{"formula": "VNb2S4", "sg": "Pnnm, no. 58", "case": "(130) surface", "xc": "DFT-r2SCAN", "γ_surf [J/m²]": 1.21}
{"formula": "InZn8Na6RbF24", "sg": "R3, no. 146", "xc": "r²SCAN+rVV10", "energy gain upon hole self-trapping [eV]": 1.57, "STH level depth [eV]": 3.10}